DFT results

Compound; Space group; Theory; Result
C10H4Cl8N2Zn; No. 102; r²SCAN+rVV10; "nearest-neighbour bond length d(C–H) 1.08 angstrom; nearest-neighbour bond length d(C–N) 1.34 angstrom; d_NN(C–C) 1.39 angstrom; nearest-neighbour bond length d(C–Cl) 1.70 angstrom; nearest-neighbour bond length d(Zn–N) 2.06 angstrom; nearest-neighbour bond length d(Zn–Cl) 2.20 angstrom"
NaLiSiAs2; No. 12; r²SCAN; "nearest-neighbour bond length d(Si–As) 2.35 angstrom; nearest-neighbour bond length d(Li–As) 2.49 angstrom; nearest-neighbour bond length d(Na–As) 3.03 angstrom"
WMo3Fe8; P3m1; r²SCAN; "d_NN(Fe–Fe) 2.36 angstrom; nearest-neighbour bond length d(Mo–Fe) 2.78 angstrom; nearest-neighbour bond length d(W–Fe) 2.78 angstrom"
Mg4In3; No. 176; r²SCAN; nearest-neighbour bond length d(Mg–In) 3.06 angstrom
LaY4Te6; Cmcm; r²SCAN+rVV10; "nearest-neighbour bond length d(Y–Te) 3.05 angstrom; nearest-neighbour bond length d(La–Te) 3.21 angstrom"
Sc7Fe2Se2; Imm2; r²SCAN; "nearest-neighbour bond length d(Sc–Fe) 2.58 angstrom; nearest-neighbour bond length d(Sc–Se) 2.79 angstrom"
FeNiRh6; No. 123; r²SCAN; "nearest-neighbour bond length d(Ni–Rh) 2.65 angstrom; d_NN(Rh–Rh) 2.65 angstrom; nearest-neighbour bond length d(Fe–Rh) 2.66 angstrom"
BaNiSb; P213; r²SCAN+rVV10; "nearest-neighbour bond length d(Ni–Sb) 2.47 angstrom; nearest-neighbour bond length d(Ba–Ni) 3.18 angstrom"
Ba2Ni2Ga3; No. 12; r²SCAN; "nearest-neighbour bond length d(Ni–Ga) 2.43 angstrom; nearest-neighbour bond length d(Ba–Ni) 3.14 angstrom"
V2Se3; No. 1; r²SCAN; nearest-neighbour bond length d(V–Se) 2.40 angstrom
CrRh6Al5; No. 71; r²SCAN; "nearest-neighbour bond length d(Rh–Al) 2.57 angstrom; nearest-neighbour bond length d(Cr–Rh) 2.61 angstrom"
ZrTi2Al; No. 123; r²SCAN; "d_NN(Ti–Ti) 2.95 angstrom; nearest-neighbour bond length d(Zr–Al) 2.95 angstrom"